Calculated properties

When Co2Rh3PtNi2 (space group Cm) is calculated with DFT-HSE06 (remark: doubtful: it includes the strain energy of another functional's geometry), the enthalpy of formation is -0.23 eV per atom. We ran PET-MAD-S 1.6 (machine-learned potential) on Hf4C3N (space group P4/mmm) and found that its enthalpy of formation is -1.37 eV per atom.